Computed values

Crystal; Method; Equilibrium interfacial distance d0 [angstrom]
Ru(0001)/orthorhombic perovskite-type LaScO3(100); r²SCAN+rVV10; 1.62